DFT results

amorphous 1:3:2 indium-gallium-zinc oxide, Ga atom (neighbours O at 1.86, 1.86 and 1.87 Å; H at 1.60 Å; nearest metal Zn at 2.84 Å; 1.6 Å from the defect) at an O vacancy holding two H (charge +1; as one H on metal and a hydroxyl; the missing O was bonded to 2 Ga and 2 Zn; nearest metals Zn at 1.7 Å, Ga at 1.9 Å, Ga at 2.3 Å, Zn at 2.5 Å and Ga at 3.4 Å)
functional: r²SCAN
remark: not checked against measurements; a learned potential made the glass; it may ionize in a larger cell; this method's Ga and In couplings were 30 to 70% too small in two measured radicals; the isotropic part lacks core polarization; this form is never the stable one in HSE06
A_iso(⁶⁹Ga): 491 MHz
⁶⁹Ga principal hyperfine coupling (smallest in magnitude): 474 MHz
intermediate-magnitude principal value of the ⁶⁹Ga hyperfine tensor: 475 MHz
largest-magnitude principal component of the gallium-69 hyperfine interaction: 524 MHz

gas-phase reaction BCl2(OiPr) → BCl2(OH) + propene
functional: ωB97M-V//PBE0-D3(BJ)
remark: not checked against measurements
single-step enthalpy barrier at 298 K: 226.7 kJ/mol
ΔG^‡ for one step at 298 K, 1 bar: 223 kJ/mol
ΔG^‡ for one step at 500 K, 1 bar: 222 kJ/mol
ΔG^‡ for one step at 700 K, 1 bar: 220 kJ/mol

zinc-blende GeSi, Se substitutional on Ge (SeGe), ordered structure, charge state +1, 1 unpaired electron
functional: PBEsol
remark: from a small supercell, whose images affect the defect strongly
smallest eigenvalue of the on-site force-constant matrix of Se: 5.8 eV/Å²
middle eigenvalue of the on-site force-constant matrix of Se: 5.8 eV/Å²
largest eigenvalue of the on-site force-constant matrix of Se: 6.6 eV/Å²

amorphous In-Zn mixed oxide with a molar In-to-Zn ratio of 1:3, Zn atom (neighbours O at 2.08, 2.09, 2.12, 2.12 and 2.18 Å; H at 1.89 Å; nearest metal Zn at 2.82 Å; 1.89 Å from the defect) at interstitial H (charge 0; as H on metal; nearest metals Zn at 1.9 Å, Zn at 2.2 Å, Zn at 2.7 Å, Zn at 2.7 Å and Zn at 2.9 Å)
functional: LAK on r2SCAN geometries
remark: a learned potential made the glass; the isotropic part lacks core polarization; this form is never the stable one in HSE06
⁶⁷Zn Fermi contact coupling constant: -26.1 MHz
⁶⁷Zn hyperfine tensor eigenvalue closest to zero: -15.2 MHz
principal ⁶⁷Zn HFCC (middle in magnitude): -30.6 MHz
⁶⁷Zn hyperfine coupling A_zz (largest-magnitude principal value): -32.6 MHz

Si(100)(2×1) with two H atoms per dimer (one on each Si), etch step (*Si)2(*SiH)SiF + HF(g) + H2O(g) → (*Si)(*SiH)SiF2 + *SiH + H2O(g) (HF breaking the Si-Si back bond, with H2O as the proton's relay; biaxially strained by -2%), 1.14 nm² surface cell
functional: rev-vdW-DF2//r2SCAN+rVV10
remark: not checked against measurements
total adsorption energy of the two co-adsorbed reactants (negative for exothermic adsorption): -0.82 eV
reaction energy from separated reactants to separated products: -0.67 eV
energy change on forming the adsorbed products from the separated reactants: -0.93 eV
desorption energy of the gas-phase product: 0.27 eV

wurtzite GaN in P63mc, Cd on Ga's site next to a vacancy of N, net spin 0 μB at charge +2 and 1 μB at charge +1
functional: DD-r2SCAN
remark: one charge is never the lowest (negative U); from an extrapolated curve; such barriers missed their lab check, and real ones can be far lower
classical barrier to electron trapping by the defect in charge state +2, from configuration-coordinate curves: 0.97 eV

Sn substituting for one Pd atom in the first layer of the Pd(111) surface
functional: r2SCAN+rVV10 on rescaled rev-vdW-DF2 geometries
remark: the same calculation in rev-vdW-DF2 missed its lab check on pure metals
substitution energy referenced to solid α-Sn and solid Pd: -2.79 eV
segregation energy E_seg with respect to the same type of site at a depth of 4.5 Å (negative if this site is favoured): -0.41 eV

bare wurtzite ZnO(10-10), O atom (in MoO2; bonded to Mo, and to Zn of the surface; one of 2 alike) of the adsorbed product of the step MoO2Cl* → MoO2* + Cl* (earlier: MoO2Cl2 dissociates at its bond to Cl), coverage 0.75 per nm²
functional: PBEsol ΔSCF on r2SCAN+rVV10 geometries
remark: its lab check passed, but had no case like this; the product may have lower forms
binding energy E_b of the oxygen 1s level with respect to the vacuum level of the surface without adsorbates (calibrated to one measured line): 535.31 eV
O 1s core-level shift with respect to the substrate line: -0.30 eV

one Fe atom on free-standing monolayer graphene with a V2 defect singly H-terminated at all 4 rim sites, transition state for permeation through the layer
functional: r2SCAN+rVV10
absolute out-of-plane displacement from the sheet mid-plane: 0.87 Å
Bader partial charge of iron: 0.78 e
Hirshfeld moment on Fe: 2.21 Bohr magnetons
total magnetic moment: 2 Bohr magnetons
d_min(Fe–H): 1.72 Å
d_min(Fe–C): 1.93 Å

Cl-covered Ge(110), reaction H(g) + Cl* → HCl(g) (abstraction by a radical) at a surface Ge atom, 1.36 nm² surface cell
functional: r2SCAN+rVV10
remark: includes the strain of a crowded layer
TS distance between the H and Cl atoms that become bonded: 2.09 Å
d(Ge–Cl) at the TS (bond cleaved): 2.19 Å
lower-bound estimate of the transition structure's imaginary frequency: 345 cm^-1

bulk wurtzite Al0.67Sc0.33N, ordered alloy with zigzag chains of the rarer cation, at -1% biaxial strain in its (0001) plane
functional: PBEsol on r2SCAN+rVV10 geometries
remark: not checked against measurements
optical permittivity normal to (0001): 5.65

substrate-free ZrO2 film with a thickness of 6 cation layers, cut parallel to the (101) plane of the polar Pca21 crystal, polarization along c, 1 F⁻ adsorbed on the positive surface and 1 O replaced by F on the negative surface per 37 Å² cell
functional: r2SCAN+rVV10
remark: not checked against measurements
mean bond length of F bound to 1 cation (at the polarization's negative face): 1.92 Å
mean Bader charge of F bound to 1 cation (at the polarization's negative face): -0.71 e
mean M–(μ_3-O) bond distance on the face with negative bound charge: 2.13 Å
Bader charge averaged over O atoms bound to 3 cations on the face with negative polarization charge: -1.32 e

CaSi in Cmcm, 0.2 at.% Ca-rich
functional: r2SCAN + transition-state theory with r2SCAN vibrations
remark: this method missed its lab check on diffusion in compounds; a lower path may exist; uses lower magnetic states in which it wasn't relaxed
E_a of the net-transport (non-tracer) diffusivity of Si along a at 300 °C: 2.44 eV
log10 of the mass-transport (non-tracer) diffusion coefficient of Si along the a axis in cm²/s at 100 °C: -39.0
log10 of the mass-transport (non-tracer) diffusion coefficient of Si along the a axis in cm²/s at 300 °C: -26.7
log10 of the mass-transport (non-tracer) diffusion coefficient of Si along the a axis in cm²/s at 400 °C: -23.6
a-axis diffusion prefactor D_0 for net transport of silicon, not tracer: 5e-06 cm²/s
ΔV* for Si diffusion ∥ a (net transport, not tracer): 0.06 atomic volumes

beta-Ga2O3 in C2/m, Sn on Ga's site, on the 4i site with 6 O neighbours at a mean 2.00 Å
functional: HSE06
remark: this method missed its lab check
maximum stable charge state, q_max: 1 e
lowest stable defect charge state: 0.00 e

CaAl4 in I4/mmm
functional: LAK
remark: not checked against measurements
ballistic conductance per unit area across the (001) plane: 0.253 ×10¹⁵ S/m²
ballistic conductance per unit area across the (100) plane: 0.437 ×10¹⁵ S/m²
ballistic conductance per unit area across the (110) plane: 0.440 ×10¹⁵ S/m²
ballistic conductance per unit area across the (101) plane: 0.416 ×10¹⁵ S/m²
ballistic conductance per unit area across the (111) plane: 0.429 ×10¹⁵ S/m²
average Sharvin conductance per unit area over all plane orientations: 0.381 ×10¹⁵ S/m²

Cu in Fm-3m, freestanding [111]-oriented nanowire, 0.85 nm in diameter,, 31-atom repeat unit
functional: RPBE on rescaled r2SCAN geometries
remark: not checked against measurements
energy per atom relative to the bulk crystal at 0 K: 0.492 eV atom⁻¹
energy relative to bulk, normalised to the nominal surface area (T = 0 K): 1.40 J/m²

hydroxyl-covered MgO(111) bearing 13.1 bridge-bonded OH per nm², Al atom (bonded to 3 C, and to O of the surface) of intact adsorbed AlMe3, adsorbed at a surface density of 1.09 × 10¹⁴ per cm²
functional: HSE06 ΔSCF on r2SCAN+rVV10 geometries
remark: not checked against measurements
XPS chemical shift of Al 2p3/2 with respect to Al bound to 3 C in gaseous trimethylaluminium: -3.87 eV

(211) twin boundary in rutile SnO2
functional: HSE06
remark: from thin grains and few k-points, so it can be tenths of an eV off
theoretical gap energy E_g: 2.19 eV
energy of the highest occupied state relative to the bulk valence-band top: 0.58 eV
lowest unoccupied level measured from the bulk CBM: -0.13 eV

rhombohedral AlLaO3, vacancy–vacancy defect pair (VO–VLa), lowest-energy configuration for each charge state
functional: HSEsol
remark: rough, as the host's stress is far from linear; depends on the cell's size; not checked against measurements
algebraically smallest eigenvalue of P_ij, the elastic dipole tensor, in the +1 charge state with E_F at the valence-band edge (positive if the crystal expands): -7.3 eV
second-largest principal value of the elastic dipole tensor P_ij at q = +1 with the Fermi level at the valence band edge (positive sign for expansion): 3.1 eV
highest principal component of the elastic dipole tensor, P_max (charge state +1, Fermi level at the valence band maximum, positive for expansion of the host): 14.7 eV

bare AlN(10-10) surface, N atom (bonded to 2 C, and to Al of the surface) of intact adsorbed pyridine, adsorbed at a surface density of 1.08 × 10¹⁴ per cm²
functional: r2SCAN ΔSCF on r2SCAN+rVV10 geometries
remark: its lab check passed, but had no case like this
ΔBE_initial(N 1s) vs. substrate peak: 3.80 eV

otherwise clean Si(001)-2×1, with one Sn atom as the first atom's partner in its dimer, reaction Cl* + H* → HCl(g) (recombinative desorption) at neighbouring atoms of two dimers in one row (Si-Cl and Si-H), 2.36 nm² cell
functional: rev-vdW-DF2//r2SCAN+rVV10
remark: not checked against measurements
reaction energy to the separated products: 2.49 eV

Mo(110) with adsorbed CH3CHCH2
functional: rev-vdW-DF2
remark: this method missed its lab check on binding energies
harmonic Gibbs free energy of adsorption at 10 Pa and 200 °C: -0.46 eV
harmonic Gibbs free energy of adsorption at 10 Pa and 300 °C: -0.19 eV
harmonic Gibbs free energy of adsorption at 10 Pa and 400 °C: 0.08 eV

interstitial fluorine in amorphous indium gallium zinc oxide (In:Ga:Zn = 4:2:3), site where it relaxes to a fluoride ion in the -1 charge state, F coordinated to Zn (2.04 Å) and In (2.13 Å), Fermi level at the CBM, relative to ½F2
functional: HSE06
remark: a learned potential made the glass; not checked against measurements; one site in one model
defect formation energy, q = -1: -2.93 eV

hydroxylated monoclinic HfO2(-111), with 2.3 terminal OH and 2.3 bridging OH per nm², reaction O-Hf(NEtMe)3* + OH → O-Hf(NEtMe)2(OH)* + NEtMe (ligand's substitution by a radical; following O-H* + Hf(NEtMe)4 → O-Hf(NEtMe)3* + HNEtMe; the grafted Hf is bonded to two O of the surface), 1.31 nm² cell
functional: rev-vdW-DF2//r2SCAN+rVV10
remark: not checked against measurements
reaction energy from separated reactants to separated products: -2.04 eV
ΔE_rxn from the separated reactants to the separated products, at the most favourable site found: -2.11 eV